DFT results

Q: What does DFT (LDA) give for P incorporated on the N sublattice (site 6 of 6) in Sc2In3GaN6 (Cm, #8) (1 in every 24 substituted) (remark: doubtful: it includes the strain energy of another functional's geometry)?
A: The substitution energy is 3.75 eV.

Task: estimate the DFT (LDA) result for a slab cut parallel to the (100) plane of AgBS2 (with a thickness of about 13 Å, orientation given in the ordered crystal's own axes).
Answer: computed Eg (direct) 1.498 eV

Q: What does DFT-PBEsol give for Ta7NbC8 (R-3m, #166)?
A: The DOS within ~0.4 eV of EF is 0.313 states/eV per atom.

Q: What does DFT-PBEsol give for As incorporated on the N sublattice (next to 2 Ga and 2 In) in In2Ga2AlN5 (Cm, #8) (1 in every 25 substituted)?
A: The computed widest band gap in the vicinity of the Fermi level is 0.360 eV and the computed HOMO-LUMO gap is 0.360 eV.

Task: estimate the DFT-HSE06 result for the (110) surface of LiBi3O4At2 (Amm2) (7.9 Å film).
Answer: ionisation energy 4.77 eV

Q: What does rev-vdW-DF2 give for the Hf2Ta2C3 (001) surface (C2/m, #12) (5.3 Å thick film) (remark: doubtful: it includes the strain energy of another functional's geometry)?
A: The E_surf is 2.90 J/m^2.

Q: What does HISS give for a (100) film of HfZrMo (about 8 Å thick)?
A: The computed Eg is 0.00 eV.

Q: What does rVV10 give for the (100) surface of RuCo4Ni2 (I4mm) (6.3 Å film) (remark: doubtful: the cells may differ in a second way, such as a distortion that only some of them made, so their differences needn't come from the stated change)?
A: The magnetic moment per atom is 1.17 μ_B/atom.

Task: estimate the vdW-DF-C09 result for the Ru2IrCo4 (11-20) surface (R3m, #160) (6.5 Å thick film).
Answer: magnetic moment per atom 0.85 μ_B/atom

Task: estimate the DFT-HSE06 result for the CuCo2As2O8 (001) surface (P-1, #2) (12.4 Å thick film).
Answer: average distance from each atom to its closest neighbor 1.744 Å, separation of the film's two opposite outermost atomic planes 11.06 Å and separation of the closest pair of atoms 1.659 Å

Task: estimate the DFT-r2SCAN result for Si substituting for P in MgIn2P2 (P63/mmc) (1 in 16).
Answer: DOS within ~0.4 eV of EF 0.122 states/eV per atom

Task: estimate the DFT-r2SCAN result for Ge incorporated on the Al sublattice (3-fold site) in Ba3Al5 (P63/mmc, #194) (1 in every 20 substituted).
Answer: substitution energy -0.84 eV

Task: estimate the GW (G0W0@r2SCAN) result for TiC2O6 (P21/c).
Answer: computed widest band gap in the vicinity of the Fermi level 4.007 eV and computed HOMO-LUMO gap 4.007 eV

Q: What does DFT-r2SCAN give for the neutral N interstitial in HfTa5W6 (C2/m, #12) (24-atom host supercell, chemical potentials taken from the elemental phases)?
A: The ΔEf is -2.26 eV.

Q: What does DSH give for Bi incorporated on the Te sublattice in SnTeS4 (Pmn21, #31) (1 in every 4 substituted)?
A: The computed HOMO-LUMO gap is 0.000 eV.

Q: What does DFT-PBEsol give for a neutral Co vacancy in FeCoP4 (P2/m, #10) (24-atom supercell)?
A: The mean outward relaxation of the nearest neighbours around the defect is -0.080 Å and the max. displacement of host atoms is 0.170 Å.

Task: estimate the DFT-PBEsol result for W4Mo2C3 (Cm, #8).
Answer: DOS within ~0.4 eV of EF 0.572 states/eV per atom

Q: What does DFT-PBEsol give for the Ti6TaIn5 (010) surface (Cmmm, #65) (6.6 Å thick film)?
A: The workfunction is 4.36 eV.

Q: What does DFT-HSE06 give for CrNi2 (I4/mmm, #139)?
A: The computed Eg is 0.00 eV.

Q: What does SevenNet-l3i5 (machine-learned potential) give for BaIrGa2 (P63/mmc)?
A: The formation energy per atom is -0.58 eV/atom.

Q: What does optB88-vdW give for Y3Ag2Ga (P4/mmm, #123)?
A: The DOS within ~0.4 eV of EF is 0.794 states/eV per atom.

Q: What does DFT-HSE06 give for the BaAgBiS3 (100) surface (P21/m, #11) (8.2 Å thick film)?
A: The ionisation energy is 5.36 eV.

Task: estimate the DFT-PBEsol result for the Ti2Ru5Al3 (110) surface (P2/m, #10) (8.3 Å thick film).
Answer: workfunction 3.90 eV

Task: estimate the DFT-PBEsol result for the HfNiGe (100) surface (Pnma, #62) (9.7 Å thick film).
Answer: E_surf 2.49 J/m^2

Task: estimate the evGW0@PBEsol result for Mg2SnSiP4 (I-4, #82).
Answer: computed widest band gap in the vicinity of the Fermi level 2.094 eV and computed HOMO-LUMO gap 2.094 eV

Q: What does SOGGA give for the CsO3 (001) surface (P21/c, #14) (7.7 Å thick film)?
A: The ionisation energy is 3.86 eV.

Task: estimate the DFT-PBEsol result for the Ta5Fe (110) surface (P4/mmm, #123) (4.5 Å thick film) (remark: doubtful).
Answer: DOS within ~0.2 eV of EF 1.116 states/eV per atom

Task: estimate the TPSS result for a neutral Ca vacancy in Ca2NBr (R-3m, #166) (28-atom supercell).
Answer: net μ_spin per cell 2.001 μB and highest spin moment of any atom 0.392 μB

Task: estimate the DFT-r2SCAN result for Ba2Sr7 (P-3m1, #164).
Answer: a-axis length 6.887 Å and lattice constant c 12.61 Å

Q: What does HISS give for AuCu3Sn4 (P-3m1, #164)?
A: The DOS within ~0.4 eV of EF is 0.270 states/eV per atom.

Q: What does DFT-HSE06 give for the Fr2HgF2Cl2 (001) surface (I4/mmm, #139) (8.0 Å thick film)?
A: The conduction band minimum below the vacuum level is 2.36 eV.

Task: estimate the DFT-HSE06 result for FrCdP (P4/nmm, #129).
Answer: computed Eg 0.80 eV